Calculated properties

According to r2SCAN+rVV10, the band of the bend of CH bonded to two C and Hf (mixed with the C-C stretch of CH bonded to two C and Hf; the 4th highest in wavenumber of 6 such; 4 modes per cell) at the reacting site before the step O-Hf(C5H5)2Cl* + H2O → O-Hf(C5H5)2(OH)* + HCl (earlier: HfCp2Cl2 binds at O-H and loses Cl as HCl) on hydroxylated α-cristobalite SiO₂(101) (single silanols, 4.9 OH/nm²) (1.6 nm² cell) has a share of the named motion in the band of 57 %.